Simulation summary

amorphous HfO2 with 6.7 OH per nm², reaction [CH3S]* + HfCl4 → Cl* + [CH3S]HfCl3 at a full inhibitor layer of methanethiol (bound by MeSH + OH* → CH3S* + H2O; 3.3 per nm²), less one molecule per cell,, 1.19 nm² cell | ωB97M-V//r2SCAN+rVV10 (remark: not checked against measurements; one patch of a glass that a learned potential made) | reaction energy including product desorption, relative to the separated reactants 0.03 eV
clean (110) surface of tungsten, reaction Hf(NO3)4 → HfN4O12* (with its ring open) at a full inhibitor layer of aniline (bound by aniline → C6H6N* + ½ H2; 2.7 per nm²), 1.48 nm² cell | rev-vdW-DF2//r2SCAN+rVV10 (remark: not checked against measurements; the inhibitors move aside, over an unknown barrier) | energy change of reaction from isolated reactants to adsorbed products -4.54 eV
bare TiN(100), reaction [C2H6N]* + Ru(cymene)(chd) → [C2H6N]Ru(cymene)* + chd (Ru(cymene)(chd) = (1,3-cyclohexadiene)(p-cymene)ruthenium) at a full inhibitor layer of bis(dimethylamino)dimethylsilane (bound by SiMe2(NMe2)2 → SiC4H12N* + C2H6N*; 1.1 per nm²), 1.78 nm² cell | rev-vdW-DF2//r2SCAN+rVV10 (remark: not checked against measurements; a spectator ligand has slipped on or left its metal) | reaction energy including product desorption, relative to the separated reactants 1.23 eV
dried a-SiO2 with strained, exposed Si sites and 1.4 free OH/nm², reaction [C4H9S]* + Ru(tmm)(CO)3 → [C4H9S]Ru(tmm)(CO)2* + CO (Ru(tmm)(CO)3 = tricarbonyl(trimethylenemethane)ruthenium) at a full inhibitor layer of butanethiol (bound by BuSH → C4H9S* + H*; 0.7 per nm²), 1.45 nm² cell | HSE06-D3(BJ)//r2SCAN+rVV10 (remark: not checked against measurements; one patch of a glass that a learned potential made; the slab has a lower form) | energy change of reaction from isolated reactants to adsorbed products 0.13 eV | reaction energy including product desorption, relative to the separated reactants 0.36 eV
clean (0001) surface of ruthenium, reaction Ru(acac)2(CO)2 → Ru(acac)2(CO)* + CO* (Ru(acac)2(CO)2 = bis(acetylacetonato)dicarbonylruthenium) at a full inhibitor layer of bis(dimethylamino)dimethylsilane (bound by SiMe2(NMe2)2 → SiC6H17N2* + ½ H2; 1.9 per nm²), 1.57 nm² cell | rev-vdW-DF2//r2SCAN+rVV10 (remark: not checked against measurements; the inhibitors move aside, over an unknown barrier) | energy change of reaction from isolated reactants to adsorbed products -0.12 eV